DFT results

With HSE06, we obtain for MgZn₃S₃Te (Pmn2₁, No. 31) a calculated minimum direct energy gap of 3.157 eV. Calculations on Ga3AlPAs3 (Amm2) (-0.75% biaxial strain in the (001) plane) with PET-OMAD-S+D3(BJ) (machine-learned potential) yield an elastic strain energy of 0.799 meV atom⁻¹ and an avg. in-plane stress (+ = tension) of -0.802 GPa. With SG4, we obtain for CsMgZn3Bi3 (Pmm2) a cell volume per atom of 29.4 A^3/atom. With HSE06, we obtain for Lu3TaO7 (C2221) a calculated minimum direct energy gap of 5.300 eV. With PET-OMAD-S (machine-learned potential), we obtain for CuPt-ordered GaAlAs₂ (1.5 GPa) a directionally averaged lattice thermal conductivity κ_L at room temperature of 32.21 W m-1 K-1, a κ_L perpendicular to c at room temperature of 33.06 W m-1 K-1, a c-axis lattice thermal conductivity at room temperature of 30.52 W m-1 K-1 and a mean κ_lat of the monoisotopic crystal at room temperature of 32.58 W m-1 K-1. In the lab, Al0.5Ga0.5As (alloy, F-43m) at ambient pressure shows a thermal conductivity of 11 W/(m K) (alloy). With rev-vdW-DF2, we obtain for CaPtAu₂ (P4/mmm, No. 123) a frequency of the lowest Γ-point optical mode (negative values denote imaginary frequencies) of 93.06 1/cm. With r2SCAN, we obtain for InAuSb₂ (P4̄m2, No. 115) a near-Fermi-level density of states (DOS, window half-width ≈ 0.2 eV) of 0.464 states/eV per atom. Calculations on HfPd₅ (Cmmm, No. 65) (in the unit cell of VPd₅) with r2SCAN yield a near-Fermi-level density of states (DOS, window half-width ≈ 0.2 eV) of 0.383 states/eV per atom. With vdW-DF2, we obtain for NaPt2S3 (R-3m) (remark: without LO-TO splitting) an ω_max(Γ) of 306 1/cm. With PBEsol, we obtain for SrIn₂H₂ (P3̄m1, No. 164) (remark: doubtful) a ħω_p,c of 1.497 eV and an out-of-plane (c-axis) ρλ product of 109.6 10⁻¹⁶ Ω m². With HSE06, we obtain for CaIn3 (Pm-3m) a formation energy of -0.34 eV/atom. Calculations on CsHg2 (Imma) with HSEsol+SOC yield a calculated band-gap energy of 0.00 eV. With PBEsol, we obtain for CaCdO₂ (R3̄m, No. 166) an effective mass of electrons of 0.29 m_e. Calculations on CdHg₃ZnS₅ (R3m, No. 160) with HSE12s+SOC yield a calculated band-gap energy of 1.01 eV. Calculations on Pb₃SnSe₄ (P4/mmm, No. 123) with r²SCAN-L yield a cell volume per atom of 29.2 A^3/atom. With PBEsol, we obtain for Sr₆SnPbNF (F4̄3m, No. 216) (in the unit cell of Ca₆SnPbNF) (remark: without LO-TO splitting) an ω_max(Γ) of 461 1/cm.